Q: What does HSE06 ΔSCF give for an Al atom (bonded to 3 O at 1.74 to 1.81 Å and 1 Al at 2.69 Å; 1.5 Å from the defect's centre; 0.9 Å into the amorphous Al2O3 from the interface) at an O vacancy (charge 0; 1.9 Å into the amorphous Al2O3 from the interface) in a stack of a-Al2O3/bixbyite In2O3(001) (remark: atoms' shifts narrowly missed their lab check; one small model of the interface; the frozen core made Al's shifts 12% off in test molecules)?
A: The ΔEB(Al 2p) relative to the same atom in the defect-free system is -0.93 eV.